Calculated properties

- Al_Ga + F near the interface of amorphous Al$_2$O$_3$ on amorphous InGaZnO$_4$, z = 6.3 Å into amorphous InGaZnO$_4$, with z = 0 at interface 1: hybrid DFT (HSE06) (remark: one site in one model; not checked against measurements) binding energy with respect to atomic F (positive = exothermic binding), q = 0 → 0 1.26 eV, fluorine binding energy (positive when bound, relative to the free atom) for E$_F$ at the top of the valence band of amorphous InGaZnO$_4$ 1.26 eV, E$_{bind}$ of F (isolated-atom reference, positive = stable against loss of the atom), E$_F$ at mid-gap of amorphous InGaZnO$_4$ 1.83 eV, binding energy of F relative to a free F atom (positive if bound), Fermi level at the CBM of amorphous InGaZnO$_4$ 3.14 eV
- an O vacancy with added F near the interface of amorphous SiO2 on amorphous InGaZnO4, 2.2 Å into the amorphous InGaZnO4 from interface 1: hybrid DFT (HSE06) (remark: one site in one model; not checked against measurements) binding energy with respect to atomic F (positive = exothermic binding), q = +1 → +1 6.04 eV, binding energy of F relative to a free F atom (positive if bound), Fermi level at the CBM of amorphous InGaZnO$_4$ 5.29 eV